Relaxed structures from a DFT study of Si on Bi's site in BiSbTe3 (P2/m)

They can include metastable forms and reference structures, such as a clean host or a free molecule. Learned potentials proposed many of the starting structures, and made any amorphous part.

A periodic cell (Bi9Sb10SiTe30, charge -1), relaxed in r2SCAN+rVV10 with forces of up to 0.14 eV/Å left:
50
Lattice="-7.5259 8.6777 0.0044 5.0161 4.3389 10.3884 2.5098 8.6777 -10.3928" pbc="T T T"
Sb 1.326 10.818 -8.42
Bi -2.481 13.086 -8.375
Te 3.848 10.657 -6.763
Te -3.682 15.394 -6.775
Te 0.104 8.672 -6.711
Te 0.116 13.001 -6.707
Te -1.217 6.502 -3.76
Te -1.211 10.846 -3.756
Te 2.429 8.677 -3.697
Te -5.104 13.031 -3.69
Te 2.466 12.998 -3.688
Te -1.211 15.147 -3.737
Sb 1.23 6.488 -1.999
Bi -2.508 8.671 -2.034
Sb -6.324 10.839 -2.004
Sb 1.259 10.834 -1.99
Bi 5.098 13.009 -1.962
Sb 1.243 15.141 -2.006
Bi -2.486 17.319 -2.035
Bi -2.542 12.937 -1.946
Te -0.004 4.336 -0.013
Te 3.761 6.506 0.001
Te -3.81 6.564 0.003
Te -7.43 8.669 0.035
Te -0.001 8.675 -0.001
Te -3.803 10.791 0.028
Te 3.763 10.837 0.014
Te 0.01 13.009 -0.006
Te 3.769 15.178 0.012
Te 0.014 17.356 -0.006
Bi 2.494 4.311 2.021
Sb -1.314 6.534 1.975
Si -5.034 8.701 2.031
Sb -1.326 10.826 1.954
Sb 6.348 10.902 1.961
Bi 2.488 13.016 2.039
Sb -1.228 15.202 1.991
Bi 2.49 8.683 2.058
Te -2.659 8.674 3.556
Te 1.175 6.49 3.75
Te 5.143 8.677 3.678
Te -2.428 12.997 3.676
Te 1.172 10.834 3.753
Te 1.221 15.223 3.75
Te 3.781 6.515 6.644
Te -3.722 10.841 6.638
Te -0.114 8.68 6.678
Te -0.094 13.029 6.682
Bi 2.46 8.722 8.42
Sb -1.275 10.834 8.382

A periodic cell (Bi9Sb10SiTe30, charge +1), relaxed in r2SCAN+rVV10 with forces of up to 0.14 eV/Å left:
50
Lattice="-7.5259 8.6777 0.0044 5.0161 4.3389 10.3884 2.5098 8.6777 -10.3928" pbc="T T T"
Sb 1.305 10.816 -8.435
Bi -2.469 13.067 -8.36
Te 3.877 10.596 -6.801
Te -3.632 15.46 -6.816
Te 0.097 8.68 -6.706
Te 0.148 12.975 -6.696
Te -1.206 6.515 -3.767
Te -1.206 10.856 -3.766
Te 2.456 8.692 -3.689
Te 2.476 12.979 -3.702
Te -5.081 13.09 -3.741
Te -1.2 15.137 -3.711
Sb -6.304 10.843 -2.088
Sb 1.241 6.506 -2.004
Bi -2.502 8.673 -2.035
Sb 1.246 10.82 -2.004
Bi -2.54 12.957 -1.982
Bi 5.08 12.982 -1.973
Sb 1.264 15.136 -1.994
Bi -2.478 17.326 -1.997
Te -0.013 4.359 -0.027
Te 3.76 6.491 0.027
Te -3.822 6.591 0.024
Te -7.382 8.692 0.036
Te 0.001 8.677 0.006
Te 3.77 10.861 0.025
Te -0.013 12.995 0.024
Te 3.777 15.181 0.034
Te 0.031 17.338 0.011
Te -3.85 10.738 0.075
Sb -1.302 6.492 1.942
Bi 2.503 4.334 2.027
Si -5.052 8.719 2.036
Sb -1.318 10.857 1.957
Sb 6.308 10.911 1.967
Sb -1.228 15.219 2.034
Bi 2.473 8.677 2.075
Bi 2.462 13.018 2.072
Te -2.778 8.651 3.491
Te 5.141 8.715 3.707
Te -2.44 13.002 3.701
Te 1.147 6.49 3.763
Te 1.144 10.813 3.778
Te 1.217 15.231 3.792
Te 3.782 6.519 6.611
Te -0.143 8.644 6.668
Te -3.703 10.832 6.662
Te -0.091 13.02 6.655
Bi 2.494 8.695 8.362
Sb -1.248 10.809 8.382

A periodic cell (Bi9Sb10SiTe30, atomic moments summing to 0.6 μB), relaxed in r2SCAN+rVV10 with forces of up to 0.15 eV/Å left:
50
Lattice="-7.5259 8.6777 0.0044 5.0161 4.3389 10.3884 2.5098 8.6777 -10.3928" pbc="T T T"
Sb 1.312 10.815 -8.436
Bi -2.469 13.073 -8.371
Te 3.864 10.624 -6.788
Te -3.652 15.428 -6.799
Te 0.104 8.673 -6.708
Te 0.135 12.985 -6.703
Te -1.209 6.507 -3.764
Te -1.208 10.853 -3.76
Te 2.441 8.684 -3.693
Te 2.469 12.985 -3.696
Te -5.094 13.062 -3.717
Te -1.204 15.141 -3.721
Sb 1.238 6.499 -2
Bi -2.503 8.673 -2.037
Sb -6.317 10.843 -2.049
Sb 1.251 10.828 -1.996
Bi -2.544 12.946 -1.958
Bi 5.088 12.997 -1.967
Sb 1.253 15.14 -2
Bi -2.482 17.32 -2.013
Te -0.008 4.344 -0.022
Te 3.759 6.5 0.015
Te -3.816 6.578 0.013
Te -7.407 8.679 0.038
Te 0 8.676 0.002
Te 3.767 10.848 0.021
Te -0.001 13 0.011
Te 3.773 15.181 0.024
Te 0.023 17.342 0.003
Te -3.822 10.767 0.053
Bi 2.502 4.326 2.019
Sb -1.306 6.51 1.956
Sb -1.321 10.847 1.954
Sb 6.322 10.905 1.959
Sb -1.229 15.215 2.011
Si -5.043 8.707 2.055
Bi 2.481 8.682 2.068
Bi 2.477 13.018 2.058
Te -2.72 8.66 3.52
Te 5.143 8.697 3.694
Te -2.435 13.001 3.691
Te 1.158 6.49 3.756
Te 1.155 10.826 3.766
Te 1.215 15.23 3.769
Te 3.784 6.518 6.627
Te -0.13 8.661 6.672
Te -3.715 10.836 6.654
Te -0.096 13.023 6.666
Bi 2.477 8.712 8.394
Sb -1.261 10.823 8.378

A periodic cell (Bi9Sb10SiTe30, charge +1), relaxed in r2SCAN+rVV10 with forces of up to 0.11 eV/Å left:
50
Lattice="-7.5259 8.6777 0.0044 5.0161 4.3389 10.3884 2.5098 8.6777 -10.3928" pbc="T T T"
Sb 1.274 10.766 -8.489
Bi -2.418 13.051 -8.461
Te -3.512 15.635 -7.049
Te 0.098 8.636 -6.753
Te 0.149 12.907 -6.77
Te 3.848 10.765 -6.622
Te -1.221 10.813 -3.784
Te -5.09 13.069 -3.756
Te -1.208 6.495 -3.749
Te 2.426 8.638 -3.7
Te 2.41 12.96 -3.707
Te -1.295 15.044 -3.7
Sb -6.334 10.77 -2.203
Sb 1.209 10.807 -2.052
Sb 1.245 6.491 -1.979
Bi -2.474 8.622 -2.03
Bi -2.545 12.94 -2.013
Bi 5.126 12.954 -2.049
Sb 1.229 15.086 -2.009
Bi -2.526 17.325 -1.994
Te -3.753 6.443 -0.094
Te 0.012 4.313 0.003
Te 0.01 8.643 0.004
Te 3.765 10.846 0.003
Te -0.03 12.936 0.029
Te -3.757 15.133 0.025
Te 3.775 15.143 0.02
Te 0.027 17.317 -0.025
Te -4.017 10.385 0.373
Sb -1.221 6.399 1.846
Sb 6.266 10.925 1.8
Bi 2.544 4.344 2.043
Sb -1.232 10.848 2.03
Sb -1.211 15.211 2.025
Bi 2.515 8.663 2.057
Bi 2.458 13.03 2.076
Si -4.742 9.052 2.544
Te 1.171 6.465 3.728
Te -2.505 8.635 3.708
Te 5.153 8.703 3.662
Te -2.392 12.992 3.708
Te 1.201 10.801 3.791
Te 1.226 15.244 3.762
Te 3.819 6.46 6.536
Te -3.713 10.76 6.625
Te -0.055 12.97 6.646
Te -0.127 8.564 6.681
Bi 2.492 8.681 8.388
Sb -1.272 10.758 8.378
Te -2.49 12.969 10.278

A periodic cell (Bi9Sb10SiTe30, charge +1), relaxed in r2SCAN+rVV10 with forces of up to 0.14 eV/Å left:
50
Lattice="-7.5259 8.6777 0.0044 5.0161 4.3389 10.3884 2.5098 8.6777 -10.3928" pbc="T T T"
Sb 1.234 10.804 -8.556
Bi -2.487 13.048 -8.333
Te 0.099 8.694 -6.757
Te 0.143 12.94 -6.734
Te -3.69 15.322 -6.663
Te -1.21 6.563 -3.806
Te -1.238 10.863 -3.759
Te -1.201 15.187 -3.766
Te 2.439 8.735 -3.707
Te 2.437 12.975 -3.749
Te -5.104 13.095 -3.702
Sb 1.235 15.187 -2.127
Sb 1.23 6.542 -2.025
Bi -2.502 8.716 -2.045
Sb -6.291 10.866 -2.034
Sb 1.221 10.861 -2.047
Bi -2.55 12.992 -1.96
Bi 5.056 13.002 -1.967
Bi -2.476 17.343 -2.037
Te -0.023 4.393 -0.04
Te 3.743 6.534 0.002
Te -0.013 8.695 0.008
Te -3.76 10.878 -0.029
Te 3.77 10.877 0.02
Te -0.008 13.038 0.007
Te 3.763 15.251 0.004
Te 0.036 17.357 -0.028
Te -4.022 6.955 0.337
Bi 2.553 4.324 1.931
Sb -1.25 10.933 1.861
Sb 6.246 10.902 1.873
Sb -1.239 6.499 1.988
Bi 2.475 13.059 2.048
Sb -1.238 15.252 1.984
Bi 2.454 8.693 2.074
Si -4.8 8.371 2.452
Te 1.473 1.766 3.391
Te -2.535 8.67 3.645
Te -2.433 13.052 3.648
Te 5.122 8.742 3.656
Te 1.16 10.881 3.745
Te 1.181 6.483 3.76
Te 1.191 15.242 3.772
Te 3.786 6.557 6.604
Te -0.103 8.695 6.646
Te -3.718 10.881 6.644
Te -0.109 13.063 6.684
Bi 2.547 8.677 8.257
Sb -1.33 10.882 8.39
Te -2.499 13.029 10.303

A periodic cell (Bi19Sb20SiTe60, atomic moments summing to 0.6 μB), relaxed in r2SCAN+rVV10:
100
Lattice="10.0357 4.3389 -10.3972 -2.5098 13.0166 10.3928 12.5419 4.3389 10.384" pbc="T T T"
Te 11.378 6.265 -6.829
Te 7.616 4.324 -6.729
Te 9.984 4.347 -3.679
Te 6.33 6.478 -3.728
Te 13.88 6.519 -3.735
Te 9.994 8.646 -3.707
Bi 4.994 4.286 -1.971
Sb 8.764 6.498 -1.999
Sb 16.306 6.518 -1.996
Bi 12.561 8.686 -2.03
Sb 8.77 10.843 -2.026
Te 3.708 2.086 0.014
Te 7.514 4.329 0.005
Te 3.761 6.501 0
Te 11.285 6.507 0.018
Te 7.534 8.68 -0.008
Te 15.063 8.683 0.002
Te 11.282 10.854 -0.009
Te 7.527 13.003 -0.044
Sb 21.364 10.809 1.93
Sb 6.323 15.24 1.936
Sb 13.743 15.184 1.93
Bi 2.522 4.293 1.986
Bi 10.004 4.323 2.032
Sb 6.286 6.516 1.992
Sb 13.807 6.494 1.98
Bi 2.498 8.664 2.035
Bi 10.023 8.688 2.028
Bi 17.555 8.674 2.026
Sb 13.813 10.845 1.987
Sb 6.295 10.862 1.989
Bi 17.555 13.032 2.038
Bi 10.047 13.057 1.97
Si 10.005 17.363 2.048
Te 12.289 17.346 3.493
Te 8.868 15.415 3.554
Te 5.082 4.325 3.666
Te 1.197 6.456 3.738
Te 8.712 6.508 3.748
Te 16.246 6.497 3.741
Te 5.092 8.676 3.685
Te 12.616 8.67 3.673
Te 16.241 10.842 3.741
Te 8.728 10.891 3.73
Te 5.132 13.039 3.667
Te 12.599 13.013 3.659
Te 20.164 12.973 3.663
Te 16.18 15.186 3.724
Te 11.351 6.519 6.635
Te 3.83 10.854 6.63
Te 11.354 10.864 6.633
Te 3.826 15.202 6.633
Te 18.872 15.172 6.609
Te 7.481 4.36 6.735
Te 3.831 6.541 6.676
Te -0.063 8.686 6.692
Te 7.458 8.693 6.693
Te 14.986 8.687 6.696
Te 14.985 13.03 6.701
Te 7.479 13.06 6.689
Te 11.362 15.199 6.66
Te 14.948 17.369 6.687
Bi 2.514 13.02 8.336
Bi 17.567 17.344 8.326
Bi 10.106 4.344 8.414
Sb 6.261 6.515 8.396
Sb 13.785 6.513 8.371
Bi 2.491 8.736 8.415
Bi 10.041 8.688 8.356
Sb -1.261 10.853 8.379
Sb 6.259 10.857 8.379
Sb 13.782 10.85 8.385
Bi 10.047 13.024 8.367
Bi 17.578 12.999 8.352
Sb 6.257 15.186 8.388
Sb 13.786 15.185 8.407
Bi 10.052 17.359 8.384
Te 8.802 6.511 10.401
Te 5.013 8.706 10.387
Te 12.545 8.669 10.365
Te 8.776 10.845 10.383
Te 1.198 10.93 10.4
Te -2.4 13.016 10.416
Te 5 13.016 10.372
Te 12.547 13.011 10.388
Te 8.774 15.186 10.392
Te 16.31 15.179 10.388
Te 12.556 17.353 10.401
Te 16.33 19.519 10.39
Sb 3.7 15.179 12.332
Sb 11.301 10.829 12.381
Bi 7.486 13.012 12.416
Sb 11.296 15.176 12.372
Bi 15.066 17.349 12.419
Te 10.09 12.992 14.064
Te 6.143 15.16 14.121
Te 13.732 15.17 14.132
Te 10.093 17.335 14.066
Te 8.84 15.198 17.025
Te 12.469 17.363 17.057

A periodic cell (Bi19Sb20SiTe60, charge -1), relaxed in r2SCAN+rVV10:
100
Lattice="10.0357 4.3389 -10.3972 -2.5098 13.0166 10.3928 12.5419 4.3389 10.384" pbc="T T T"
Te 11.352 6.314 -6.77
Te 7.622 4.345 -6.722
Te 13.869 6.513 -3.752
Te 9.972 4.339 -3.688
Te 6.327 6.475 -3.737
Te 9.976 8.648 -3.711
Bi 4.985 4.272 -1.962
Sb 8.747 6.497 -1.998
Sb 16.315 6.527 -2.01
Bi 12.555 8.697 -2.043
Sb 8.772 10.836 -2.031
Te 3.717 2.103 0
Te 7.516 4.332 -0.004
Te 3.755 6.504 -0.005
Te 11.283 6.509 0.016
Te 7.528 8.68 -0.008
Te 15.054 8.683 -0.002
Te 11.284 10.851 -0.004
Te 7.525 13.013 -0.031
Bi 2.508 4.273 2.011
Bi 10 4.325 2.032
Sb 6.277 6.506 1.989
Sb 13.804 6.508 1.981
Bi 2.491 8.662 2.035
Bi 10.017 8.694 2.034
Bi 17.559 8.68 2.016
Sb 21.397 10.799 1.951
Sb 6.29 10.867 1.999
Sb 13.81 10.86 1.978
Bi 17.554 13.032 2.036
Bi 10.031 13.083 1.993
Sb 6.357 15.239 1.959
Sb 13.73 15.217 1.957
Si 10.015 17.361 2.056
Te 8.847 15.39 3.623
Te 12.362 17.363 3.566
Te 5.075 4.335 3.684
Te 1.193 6.473 3.746
Te 16.249 6.517 3.745
Te 5.087 8.684 3.684
Te 12.611 8.69 3.68
Te 8.719 10.895 3.745
Te 16.242 10.858 3.744
Te 5.123 13.049 3.679
Te 12.597 13.039 3.667
Te 20.165 12.993 3.67
Te 16.196 15.205 3.736
Te 8.704 6.513 3.751
Te 11.347 6.503 6.624
Te 3.826 10.837 6.626
Te 11.35 10.851 6.624
Te 3.826 15.193 6.627
Te 11.359 15.192 6.642
Te 18.877 15.171 6.61
Te 7.487 4.338 6.728
Te 3.816 6.53 6.661
Te -0.059 8.673 6.69
Te 7.456 8.678 6.69
Te 14.984 8.678 6.685
Te 7.47 13.035 6.682
Te 14.982 13.018 6.689
Te 14.959 17.352 6.677
Bi 2.513 13.019 8.341
Bi 17.575 12.994 8.347
Bi 17.563 17.349 8.327
Bi 10.123 4.344 8.43
Sb 6.256 6.509 8.39
Sb 13.784 6.509 8.372
Bi 2.484 8.745 8.431
Bi 10.043 8.68 8.353
Sb -1.268 10.842 8.376
Sb 13.783 10.846 8.379
Sb 6.256 10.854 8.377
Bi 10.044 13.024 8.358
Sb 6.253 15.189 8.383
Sb 13.788 15.187 8.396
Bi 10.051 17.37 8.37
Te 8.788 6.52 10.395
Te 5.023 8.696 10.392
Te 12.549 8.675 10.366
Te 8.776 10.85 10.382
Te 1.212 10.915 10.393
Te -2.422 13.018 10.403
Te 5.002 13.02 10.377
Te 12.543 13.014 10.384
Te 8.773 15.187 10.389
Te 16.305 15.183 10.387
Te 12.55 17.356 10.4
Te 16.317 19.525 10.382
Sb 11.299 10.828 12.39
Bi 7.487 13.017 12.425
Sb 3.688 15.159 12.365
Sb 11.296 15.186 12.372
Bi 15.065 17.357 12.42
Te 10.094 13.011 14.071
Te 6.154 15.171 14.136
Te 13.731 15.188 14.134
Te 10.092 17.355 14.07
Te 8.834 15.185 17.016
Te 12.47 17.352 17.061

A periodic cell (Bi19Sb20SiTe60, charge +1), relaxed in r2SCAN+rVV10:
100
Lattice="10.0357 4.3389 -10.3972 -2.5098 13.0166 10.3928 12.5419 4.3389 10.384" pbc="T T T"
Te 7.612 4.339 -6.818
Te 11.338 6.47 -6.647
Te 6.322 6.449 -3.775
Te 13.865 6.496 -3.792
Te 9.971 4.326 -3.709
Te 9.957 8.624 -3.737
Bi 5.052 4.346 -2.118
Sb 16.265 6.518 -2.089
Bi 12.565 8.684 -2.101
Sb 8.755 10.852 -2.057
Sb 8.795 6.497 -1.981
Te 15.057 8.684 -0.067
Te 11.284 10.86 -0.056
Te 7.537 13.016 -0.107
Te 7.497 4.316 -0.022
Te 3.76 6.474 -0.035
Te 11.284 6.526 -0.032
Te 7.53 8.678 -0.043
Te 3.476 1.688 0.368
Sb 21.299 10.824 1.797
Sb 13.816 15.12 1.805
Sb 6.263 15.291 1.763
Sb 13.824 6.498 1.943
Sb 13.812 10.823 1.948
Bi 10.103 13.074 1.862
Bi 2.528 4.34 1.998
Bi 10.021 4.345 1.986
Sb 6.292 6.529 1.95
Bi 2.517 8.679 1.992
Bi 10.011 8.707 2.009
Bi 17.532 8.678 1.977
Sb 6.305 10.896 1.966
Bi 17.556 13.013 1.994
Si 10.284 17.769 2.533
Te 9.014 15.657 3.288
Te 12.624 13.018 3.595
Te 20.168 12.964 3.612
Te 5.146 13.085 3.613
Te 5.097 4.365 3.664
Te 1.191 6.499 3.718
Te 8.713 6.526 3.724
Te 16.24 6.51 3.715
Te 5.108 8.716 3.653
Te 12.621 8.681 3.65
Te 16.226 10.838 3.715
Te 8.735 10.949 3.688
Te 16.19 15.177 3.684
Te 12.531 17.399 3.69
Te 3.823 6.489 6.543
Te 7.442 4.32 6.613
Te 11.367 6.511 6.568
Te -0.072 8.644 6.624
Te 7.459 8.688 6.63
Te 14.984 8.687 6.617
Te 3.828 10.871 6.583
Te 11.361 10.854 6.58
Te 7.486 13.055 6.635
Te 18.873 15.134 6.559
Te 3.859 15.184 6.564
Te 11.362 15.182 6.61
Te 14.96 17.343 6.639
Te 14.976 13.015 6.653
Sb 6.227 6.457 8.211
Bi 10.119 4.319 8.342
Sb 13.736 6.504 8.271
Bi 10.044 8.708 8.318
Sb -1.266 10.835 8.299
Sb 6.274 10.873 8.346
Sb 13.781 10.851 8.335
Bi 2.537 13 8.285
Bi 10.056 13.026 8.325
Bi 17.553 13.028 8.346
Sb 6.27 15.182 8.348
Bi 17.582 17.346 8.27
Bi 2.475 8.733 8.352
Sb 13.782 15.183 8.366
Bi 10.042 17.336 8.353
Te 12.555 8.678 10.327
Te 8.776 10.839 10.348
Te 1.265 10.852 10.255
Te 5.012 13.021 10.339
Te 16.315 15.189 10.339
Te 16.335 19.517 10.344
Te 8.811 6.507 10.366
Te 5.023 8.7 10.355
Te 12.553 13.005 10.353
Te 8.775 15.181 10.359
Te 12.561 17.353 10.363
Sb 11.315 10.837 12.335
Sb 11.305 15.179 12.333
Bi 7.499 13.005 12.393
Sb 3.759 15.203 12.38
Bi 15.061 17.347 12.408
Te 10.099 12.998 14.039
Te 10.106 17.357 14.035
Te 6.189 15.187 14.118
Te 13.732 15.179 14.108
Te 8.845 15.173 16.936
Te 12.477 17.35 16.995
Te 10.041 17.351 20.636

A periodic cell (Bi19Sb20SiTe60, charge +1), relaxed in r2SCAN+rVV10:
100
Lattice="10.0357 4.3389 -10.3972 -2.5098 13.0166 10.3928 12.5419 4.3389 10.384" pbc="T T T"
Te 11.512 6.025 -7.095
Te 7.611 4.315 -6.796
Te 6.359 6.517 -3.804
Te 13.828 6.535 -3.756
Te 9.966 4.342 -3.708
Te 10.015 8.65 -3.74
Sb 8.755 6.536 -2.087
Sb 16.253 6.539 -2.069
Bi 4.985 4.295 -2.007
Bi 12.522 8.652 -1.988
Sb 8.769 10.871 -2.041
Te 3.773 2.168 -0.111
Te 7.55 13.001 -0.072
Te 7.515 4.33 0.006
Te 3.763 6.51 -0.033
Te 11.286 6.502 -0.013
Te 7.533 8.682 -0.046
Te 15.057 8.687 -0.02
Te 11.283 10.894 -0.026
Te 10.998 15.657 0.373
Sb 21.31 10.762 1.79
Sb 6.231 15.209 1.841
Bi 2.579 4.287 1.873
Bi 10.017 4.321 2.038
Sb 6.295 6.536 1.971
Sb 13.8 6.491 1.953
Bi 2.49 8.649 2.021
Bi 10.019 8.685 1.989
Bi 17.518 8.665 2.024
Sb 13.808 10.829 1.978
Sb 6.283 10.851 1.95
Bi 10.042 13.004 2.015
Bi 17.561 13.017 1.999
Sb 13.807 15.151 1.99
Si 10.279 16.925 2.543
Te 5.08 4.345 3.61
Te 20.185 12.935 3.6
Te 5.113 13.038 3.619
Te 1.207 6.409 3.694
Te 8.713 6.518 3.727
Te 16.236 6.48 3.72
Te 5.084 8.69 3.658
Te 12.599 8.665 3.651
Te 8.712 10.846 3.724
Te 16.241 10.852 3.726
Te 12.613 12.982 3.673
Te 8.812 15.216 3.746
Te 16.225 15.174 3.725
Te 12.519 17.298 3.694
Te 3.795 6.547 6.648
Te 11.341 6.528 6.563
Te 14.994 8.704 6.639
Te 3.85 10.864 6.586
Te 11.347 10.868 6.594
Te 3.825 15.186 6.617
Te 11.362 15.186 6.648
Te 18.884 15.199 6.583
Te 7.386 4.39 6.673
Te -0.06 8.679 6.652
Te 7.452 8.689 6.675
Te 7.471 13.042 6.683
Te 14.99 13.036 6.67
Te 14.962 17.386 6.673
Bi 10.104 4.353 8.346
Sb 13.777 6.536 8.29
Bi 2.535 8.683 8.28
Bi 10.051 8.694 8.31
Sb -1.333 10.885 8.322
Sb 13.784 10.857 8.339
Bi 2.533 13.049 8.297
Bi 17.6 13.011 8.283
Bi 17.558 17.33 8.333
Sb 6.256 6.513 8.364
Sb 6.264 10.85 8.374
Bi 10.049 13.015 8.35
Sb 6.272 15.174 8.378
Sb 13.777 15.184 8.394
Bi 10.03 17.342 8.36
Te 12.543 8.667 10.314
Te 8.789 6.497 10.36
Te 4.986 8.717 10.381
Te 8.773 10.836 10.355
Te 4.999 13.006 10.362
Te 12.553 13.011 10.356
Te 8.768 15.182 10.372
Te 16.314 15.17 10.362
Te 12.549 17.354 10.369
Te 16.328 19.524 10.379
Sb 3.764 15.242 12.228
Sb 11.312 10.796 12.347
Sb 11.308 15.168 12.347
Bi 7.513 13.005 12.388
Bi 15.044 17.33 12.383
Te 10.107 12.977 14.033
Te 10.104 17.334 14.049
Te 6.153 15.162 14.091
Te 13.728 15.159 14.11
Te 8.845 15.177 16.985
Te 12.479 17.369 17.023
Te 10.012 17.345 20.648

A periodic cell (Bi9Sb10SiTe30, charge +1), relaxed in r2SCAN+rVV10 with forces of up to 0.10 eV/Å left:
50
Lattice="-7.5259 8.6777 0.0044 5.0161 4.3389 10.3884 2.5098 8.6777 -10.3928" pbc="T T T"
Sb 1.319 10.819 -8.425
Bi -2.475 13.057 -8.34
Te -3.626 15.461 -6.828
Te 0.1 8.683 -6.695
Te 0.148 12.969 -6.683
Te -1.202 6.522 -3.767
Te -1.211 10.855 -3.754
Te 2.452 8.695 -3.684
Te 2.475 12.978 -3.696
Te -5.078 13.097 -3.724
Te -1.203 15.142 -3.701
Sb -6.298 10.853 -2.057
Sb 1.245 6.51 -1.994
Bi -2.503 8.671 -2.031
Sb 1.244 10.823 -1.999
Bi -2.53 12.973 -1.985
Bi 5.06 12.977 -1.964
Sb 1.268 15.15 -1.975
Bi -2.483 17.322 -1.982
Te -0.016 4.356 -0.024
Te 3.76 6.492 0.039
Te -7.386 8.693 0.036
Te -0.002 8.678 0.016
Te 3.77 10.862 0.031
Te -0.011 13.001 0.034
Te 3.776 15.19 0.035
Te 0.032 17.337 0.018
Te -3.849 6.649 0.079
Te -3.858 10.725 0.087
Bi 2.499 4.321 2.035
Sb -1.298 6.5 1.97
Si -5.018 8.663 1.956
Sb -1.302 10.864 1.965
Sb 6.305 10.915 1.98
Sb -1.231 15.22 2.033
Bi 2.469 8.672 2.085
Bi 2.468 13.029 2.076
Te -2.781 8.652 3.482
Te 1.391 1.884 3.557
Te 5.142 8.721 3.71
Te -2.445 13.004 3.704
Te 1.154 6.491 3.782
Te 1.147 10.821 3.781
Te 1.21 15.233 3.803
Te 3.782 6.525 6.621
Te -0.146 8.649 6.678
Te -3.711 10.835 6.674
Te -0.093 13.024 6.671
Bi 2.512 8.677 8.331
Sb -1.26 10.828 8.387

A periodic cell (Bi9Sb10SiTe30, charge +1), relaxed in r2SCAN+rVV10 with forces of up to 0.15 eV/Å left:
50
Lattice="-7.5259 8.6777 0.0044 5.0161 4.3389 10.3884 2.5098 8.6777 -10.3928" pbc="T T T"
Sb 1.304 10.819 -8.435
Bi -2.466 13.072 -8.358
Te -3.619 15.476 -6.833
Te 0.098 8.681 -6.697
Te 0.146 12.978 -6.695
Te -1.207 6.511 -3.76
Te -1.201 10.856 -3.764
Te 2.452 8.691 -3.683
Te 2.476 12.979 -3.693
Te -5.077 13.097 -3.742
Te -1.203 15.127 -3.698
Sb -6.306 10.837 -2.096
Sb 1.244 6.506 -1.999
Bi -2.5 8.671 -2.037
Sb 1.25 10.818 -1.995
Bi -2.538 12.965 -1.995
Bi 5.073 12.984 -1.983
Sb 1.263 15.132 -1.964
Bi -2.484 17.328 -1.981
Te -0.014 4.352 -0.023
Te -3.816 6.577 0.012
Te -7.372 8.696 0.045
Te 0.001 8.677 0.008
Te 3.771 10.862 0.024
Te -0.015 12.995 0.032
Te -3.765 15.164 0.036
Te 3.778 15.174 0.037
Te 0.033 17.336 0.013
Te -3.869 10.705 0.1
Sb -1.305 6.488 1.932
Bi 2.502 4.345 2.033
Si -5.058 8.772 2.002
Sb -1.32 10.85 1.978
Sb 6.309 10.918 1.984
Sb -1.226 15.217 2.036
Bi 2.476 8.681 2.076
Bi 2.459 13.022 2.078
Te -2.788 8.645 3.482
Te 1.363 1.933 3.589
Te 5.145 8.717 3.712
Te -2.442 13.003 3.706
Te 1.146 6.494 3.761
Te 1.144 10.811 3.785
Te 1.219 15.235 3.797
Te 3.782 6.515 6.609
Te -0.149 8.633 6.677
Te -3.705 10.822 6.661
Te -0.089 13.018 6.651
Bi 2.493 8.696 8.369
Sb -1.247 10.803 8.371

A periodic cell (Bi9Sb10SiTe30, charge +1), relaxed in HSE06:
50
Lattice="-7.5259 8.6777 0.0044 5.0161 4.3389 10.3884 2.5098 8.6777 -10.3928" pbc="T T T"
Sb 1.249 10.769 -8.48
Bi -2.407 13.066 -8.48
Te -3.499 15.68 -7.135
Te 0.084 8.634 -6.796
Te 0.15 12.9 -6.808
Te 3.844 10.793 -6.606
Te -1.21 10.808 -3.753
Te -1.212 6.5 -3.707
Te 2.427 8.64 -3.668
Te -5.095 13.039 -3.71
Te 2.374 12.967 -3.684
Te -1.283 15.059 -3.671
Sb -6.324 10.751 -2.237
Sb 1.194 10.817 -2.071
Sb 1.252 6.503 -1.966
Bi -2.458 8.614 -2.025
Bi -2.518 12.966 -2.02
Bi 5.157 12.957 -2.044
Sb 1.219 15.071 -2.02
Bi -2.529 17.338 -1.974
Te -3.744 6.422 -0.112
Te 0 4.332 0.031
Te 0.008 8.625 -0.002
Te 3.78 10.842 0.003
Te -0.03 12.933 0.021
Te -3.763 15.13 0.011
Te 3.782 15.154 0.032
Te 0.026 17.334 -0.032
Te -4.061 10.318 0.442
Sb -1.18 6.38 1.816
Sb 6.246 10.931 1.751
Bi 2.553 4.32 2.046
Bi 2.523 8.656 2.048
Sb -1.241 10.841 2.044
Sb -1.216 15.214 2.025
Bi 2.436 13.041 2.067
Si -4.708 9.095 2.601
Te 5.136 8.68 3.633
Te 1.178 6.457 3.684
Te -2.478 8.692 3.733
Te -2.377 12.996 3.676
Te 1.21 15.242 3.721
Te 1.191 10.803 3.752
Te 3.849 6.446 6.56
Te -0.125 8.554 6.712
Te -3.713 10.764 6.65
Te -0.048 12.969 6.668
Bi 2.476 8.687 8.415
Sb -1.294 10.733 8.376
Te -2.522 12.944 10.268
